r2SCAN gives AlCd2NaO4 (I-42m) a magnetic moment of 0.00 μB per atom.